Task: estimate the r2SCAN+rVV10 result for VN(100) grown on HoRh(110).
Answer: W_sep 2.33 J/m2, d_min (film–substrate) 2.14 angstrom and ΔΦ (film relative to the substrate) 0.0308 eV